Q: What does LDA (VWN) give for rock-salt ZrN?
A: The density of states at the Fermi level is 0.345 states/eV per atom and the mean Fermi velocity is 10.04 10⁵ m/s.

Task: estimate the DFT (PBEsol) result for δ-NbN (remark: doubtful).
Answer: density of states at the Fermi level 0.477 states/eV per atom and mean Fermi velocity 8.259 10⁵ m/s

Task: estimate the WC result for ZrTiH4 (zirconium titanium hydride) (space group C2/m, No. 12) ((001) biaxial strain, ε = -3%).
Answer: density of states at the Fermi level 0.308 states/eV per atom

Task: estimate the DFT (PBE) result for PtMoSe3Te (space group P3m1, No. 156).
Answer: density of states at the Fermi level 0.443 states/eV per atom